DFT results

We ran rVV10 on NbS2 in R3m, rhombohedral (at 8 GPa) (remark: doubtful: it includes the strain energy of another functional's geometry) and found that its enthalpy relative to the trigonal prismatic (2H) structure is -8.11 meV/atom.
When 1T-MoTe2 (at 1 GPa) is calculated with optB88-vdW (remark: doubtful: it includes the strain energy of another functional's geometry), the enthalpy relative to the trigonal prismatic (2H) structure is 170.4 meV/atom.
We ran LAK on WS2 in Pa-3, cubic (at 1 GPa) (remark: doubtful: it includes the strain energy of another functional's geometry) and found that its enthalpy relative to the trigonal prismatic (2H) structure is 739.2 meV/atom.